DFT results

PmS2 (P21/c) / DFT (r2SCAN) (remark: 4f moments left out) / magnetization M 0.00 μB per atom
Ga2GeSi2Te3 (P-3m1) / optB86b-vdW / magnetization M 0.00 μB per atom